SCAN gives LiCuHgI4 (P222) a calculated E_g of 0.8 eV. PET-OMat-S (machine-learned potential) predicts that PtAuSnGe7 (P1) has an atomic volume of 20 Å³ per atom. DFT-LDA predicts that an isolated sheet of VSnS4 (#12) (1-layer) has a net magnetization of 0.1 μB per atom. HSEsol gives the (10-10) surface of wurtzite ZnSe (P63mc) (10.3 Å film) an electron affinity of 3.6 eV. Experiment gives ZnSe (F-43m) an electron affinity of 4.09 eV (approximate value). DFT (r2SCAN) predicts that an isolated sheet of BiSbO2Br2 has an electron affinity of 4.9 eV. DFT (PBE) gives GeSiO4 (P-421m) a lattice parameter a of 4.358 Å, a c-axis lattice parameter of 5.607 Å, a ρ of 5.136 g/cm3, a nearest-neighbor distance averaged over all atoms of 1.803 Å and a shortest interatomic distance of 1.786 Å. revPBE predicts that the (010) surface of NbW3 (Cmmm) (6.7 Å film) (remark: doubtful: it includes the strain energy of another functional's geometry) has a surface energy γ of 2.9 J m⁻². DFT (PBE) gives Be3La2P4 (#187) an atomic volume of 22 Å³ per atom. DFT (PBEsol) gives the point defect C_N in LiH2N (#5) (1 out of 8) a net μ_spin per cell of 1 Bohr magnetons. rSCAN gives the point defect Al_P^{0} (next to 1 Al and 3 Ga) in GaAlP2 (#160) (28-atom cell, μ_i = μ_i(pure element)) (remark: doubtful: it includes the strain energy of another functional's geometry) a defect formation enthalpy ΔH_f of 3.7 eV. PET-MAD-S 1.6 (machine-learned potential) predicts that NbWSi4 (#11) has a min. optical phonon freq. at Γ (imag. as negative) of 144.8 1/cm. DFT (PBE) gives the (010) surface of CoNiSi2 (#26) (d_slab = 11.6 Å) a surface energy γ of 2.9 J m⁻². HSE03 predicts that Sn3STe2 (#164) (remark: doubtful: the step to a band edge, which was taken from another method's bands, may not hold here) has a calculated E_g of 0.0 eV. r2SCAN+rVV10 predicts that Sn6C5Ge (P3m1) has a lattice parameter a of 3.640 Å and a c-axis lattice parameter of 18.44 Å. SevenNet-0 (machine-learned potential) gives the (11-20) surface of CdHgZn3S5 (#160) (d_slab = 3.9 Å) a surface energy γ of 0.2 J m⁻². DFT (PBE) gives the point defect Ni_Ta^{0} in TiTaNi4 (#216) (24-atom host supercell) (remark: doubtful) a net μ_spin per cell of 0.001 Bohr magnetons and a max. atomic spin moment m_s of 0.001 Bohr magnetons. r2SCAN+D3(BJ) gives WHf3Se8 (#25) a lattice parameter a of 3.547 Å, a lattice parameter b of 12.97 Å and a c-axis lattice parameter of 6.219 Å. DFT (PBE) gives the (110) surface of TiMoN (#109) (d_slab = 7.4 Å) an electronic density of states near the Fermi level (within about 0.2 eV) of 0.836 states/eV per atom. DFT (PBE) gives ScGaO3 (#161) a calculated E_g of 3.5 eV. r2SCAN+rVV10 predicts that the (001) surface of CaC2-type BaO2 (d_slab = 6.9 Å) has an ionization potential (IP) of 4.6 eV. DFT-LDA predicts that a thin (100)-oriented layer of TaW (≈11 Å thick, Ta → Ti substitution at the outermost Ta sites) has an electronic density of states near the Fermi level (within about 0.2 eV) of 1.087 states/eV per atom. rev-vdW-DF2 gives Al substituting for Ge (site 5 of 5) in Sn3Ge5CSi3 (P3m1) (6.67% Al) an electronic density of states near the Fermi level (within about 0.4 eV) of 0.102 states/eV per atom. rev-vdW-DF2 gives the point defect W_Se^{0} (site 5 of 7) in WMo3SSe7 (#156) (36-atom host supercell) (remark: doubtful: the moment doesn't fit the electron count, so bands are partly filled on this k-mesh) a net μ_spin per cell of 1.25 Bohr magnetons and a max. atomic spin moment m_s of 0.639 Bohr magnetons. PW91 predicts that the (001) surface of low cristobalite (SiO2) (d_slab = 12.4 Å) has an ionization potential (IP) of 7.9 eV. As measured, SiO2 (amorphous) has an ionisation energy of 9.4 eV. DFT (PBE) predicts that the (11-20) surface of HfMoFe2Sb2 (R3m) (8.4 Å film) (remark: doubtful) has a vacuum work function of 4.2 eV. HSE03 predicts that ScAlO3 (#161) has a calculated E_g of 6.3 eV. HSEsol gives the (11-20) surface of InAlAsSb (#160) (d_slab = 6.5 Å) an electron affinity of 4.7 eV. DFT (PBE) gives the (100) surface of YNi2Ge2 (#139) (d_slab = 6.1 Å) (remark: doubtful) an electronic density of states near the Fermi level (within about 0.2 eV) of 0.728 states/eV per atom. DFT (r2SCAN) predicts that P substituting for N in Zr3CN (R3c) (1 in 6) has an electronic density of states near the Fermi level (within about 0.4 eV) of 0.582 states/eV per atom. DFT-LDA predicts that Cd2Zn3S3Se2 (#160) has a bulk modulus B_0 of 70 GPa. DFT (PBEsol) predicts that the (001) surface of CaAgZn (#12) (d_slab = 21.1 Å) has a surface energy γ of 0.7 J m⁻². PBE+D3(BJ) gives an isolated sheet of Sn2Ge2SeS7 a conduction-band effective mass of 0.39 mₑ.